With PET-OMat-S (machine-learned potential), we obtain for NbTi₃O₈ (C2/m, no. 12) (+0.75% biaxial strain in the (001) plane) a volume of 11.2 Å³/atom.
Calculations on cubic zirconium(III) nitride with r2SCAN yield a density of states within about 0.2 eV of the Fermi level of 0.325 states/eV per atom and a mean Fermi velocity of 10.46 10⁵ m/s.